Calculations on KMgN₃O₆ (#146) with DFT-LDA (remark: doubtful) yield a reciprocal of the direction-averaged inverse hole effective mass of 4.296 m₀.